Computed values

- HfV2H4 (I41/a): derived from the RPA on formation and cohesion (on r2SCAN's orbitals) RPA formation energy per H atom -0.475 eV
- monoclinic H26Mg7Sr6 (C2/m, monoclinic): derived from the RPA on formation and cohesion (on r2SCAN's orbitals) RPA formation energy per H atom -0.696 eV
- CaLa2H8 (Immm): derived from the RPA on formation and cohesion (on r2SCAN's orbitals) RPA formation energy per H atom -0.847 eV
- tetragonal H9Ti4 (I4/mmm, tetragonal): derived from the RPA on formation and cohesion (on r2SCAN's orbitals) RPA formation energy per H atom -0.519 eV